With DFT-r2SCAN, we obtain for a N dopant on a C site (N_C) in AuCTi3 [Cmcm, No. 63] (substitution level 1/6) a ΔE_sub of -1.96 eV. With DFT-r2SCAN, we obtain for a Ni dopant on a Pd site (Ni_Pd) in Heusler InPd2Sc (substitution level 1/16) a density of states N(E) averaged over approximately EF ± 0.4 eV of 0.502 states/eV per atom. With DFT-PBEsol, we obtain for neutral Ga on the Ir site (Ga_Ir) in Ga2IrZr [Cmcm, No. 63] (32-atom cell, chemical potentials of the pure elements) (remark: doubtful) a formation enthalpy of 0.80 eV. Calculations on a neutral vacant N site (Va_N) (site 3 of 3) in ordered In0.4Al0.6N [I-4m2, No. 119] (50-atom cell, chemical potentials of the pure elements) with MACE-MPA-0 (machine-learned potential) yield a formation enthalpy of 2.32 eV. Calculations on a neutral H interstitial in LiCa4B3N6 [Im-3m] (28-atom cell) with DFT-HSE06 yield a calculated max. energy gap near EF of 1.653 eV, a calculated HOMO-LUMO energy gap ΔEHL of 1.052 eV, a total magnetic moment per cell of 1 μ_B and a max. atomic spin moment ms of 0.151 μ_B. Calculations on a CsCuF3(101) slab [P4/mbm, No. 127] (8.4 Å thick layer) with DFT-r2SCAN yield an avg. NN distance rNN of 2.092 Å, a film thickness (nucleus to nucleus) of 8.110 Å and a minimum interatomic distance of 1.789 Å. With DFT (LDA), we obtain for a neutral vacant Po site (Va_Po) (site 1 of 3) in Po3Rb2 [Cc, No. 9] (Rb-rich limit, 30-atom supercell) (remark: doubtful: it includes the strain energy of another functional's geometry) a formation enthalpy of -0.11 eV. Calculations on TiNi4 [I4/m] with MS1 (remark: doubtful: it includes the strain energy of another functional's geometry) yield an E_form of -0.27 eV atom⁻¹. Calculations on argyrodite ClLi6O5P with DFT (LDA) yield a calculated max. energy gap near EF of 5.463 eV and a calculated HOMO-LUMO energy gap ΔEHL of 5.463 eV. Calculations on a two-dimensional crystal of S8Se2Sn4Ti [C2/m, No. 12] (2-layer stack) with r²SCAN+D3(BJ) yield a VBM depth below vacuum of 6.35 eV. With DFT-PBEsol, we obtain for neutral C on the Si site (C_Si) in C2SiTa [P-4m2, No. 115] (32 atoms per supercell) a density of states N(E) averaged over approximately EF ± 0.4 eV of 0.286 states/eV per atom. Calculations on a F3Y(0001) slab [P-3c1, No. 165] (3.5 Å thick layer) with HISS+SOC yield an electron affinity of 1.50 eV. With DFT-r2SCAN, we obtain for the (11-20) surface of HfTaNb2C4 [R3m] (7.9 Å film) a surface formation energy of 3.44 J/m^2. Calculations on Si substituting for Al (6-fold site) in Ba3Mg2Al7 [R-3m] (1 in 28) with r²SCAN+SOC (remark: doubtful) yield a ΔE_sub of 0.07 eV. Calculations on an As dopant on a Sb site (As_Sb) (next to 2 Mo, 3 Sb and 1 V) in MoSb4V [Cm, No. 8] (substitution level 1/24) with r²SCAN+SOC yield a density of states N(E) averaged over approximately EF ± 0.4 eV of 0.476 states/eV per atom. With DFT-PBEsol, we obtain for Au2Pd7 [C2/m, No. 12] a density of states N(E) averaged over approximately EF ± 0.4 eV of 1.506 states/eV per atom, a shear modulus (VRH average) of 52.22 GPa, a Hill-averaged Young's modulus of 144.0 GPa, a highest Γ-point phonon frequency of the simulation cell of 198.6 cm-1, a Hill-averaged Poisson ratio of 0.379 and a polycrystalline longitudinal sound velocity of 4.379 km/s.